According to r2SCAN, the (112) surface of MgPd [P4/mmm] has a work function of 3.91 eV.
According to HSEsol, GaCd$_{2}$CuTe$_{4}$ [I-42m, No. 121] has a formation energy of -0.45 eV per atom.
In experiments on Ta (bcc, Im-3m), the mean surface energy is 2.8 J/m². At the PBEsol level, the (101) surface of β-Ta [P42/mnm] shows a surface energy of 2.75 J/m².
At the r2SCAN level, the Sn$_{4}$Ru$_{4}$GdSb$_{2}$(112) surface [I-42m, No. 121] shows an adsorption energy of H by r2SCAN of -0.96 eV, an adsorption energy of O by r2SCAN of -0.90 eV and an adsorption energy of H less that of O by r2SCAN of -0.05 eV.